We ran r2SCAN on In₁₄AgMg (P4/mmm) and found that its real part of the relative permittivity at 633 nm is -42 and its imaginary part of the relative permittivity at 633 nm is 15. We ran r2SCAN on AlGa₅Zr₄ (P4/m) and found that its real part of the relative permittivity at 633 nm is 4.3 and its imaginary part of the relative permittivity at 633 nm is 21.